First-principles data

Within HSE06, V_O near the a-HfO$_2$/a-InGa$_3$Zn$_2$O$_8$ interface (z = 6.3 Å into a-InGa$_3$Zn$_2$O$_8$ (z = 0 at interface 1), bonding neighbors: 2 Ga, 1 In) (remark: one site in one model; the glass itself may hold the carrier; a nearby site is lower; a lower state of another sort isn't counted; a lower structure may be missing; this method missed its lab check) is found to have a thermodynamic transition level ε(+2/0) relative to the valence band maximum of amorphous InGa$_3$Zn$_2$O$_8$ of 2.04 eV, a (+2/0) charge transition level below the CBM of amorphous InGa$_3$Zn$_2$O$_8$ of 0.82 eV, a thermodynamic transition level ε(+2/0) relative to the valence band maximum of amorphous HfO$_2$ of 1.67 eV and a (+2/0) charge transition level below the CBM of amorphous HfO$_2$ of 3.88 eV.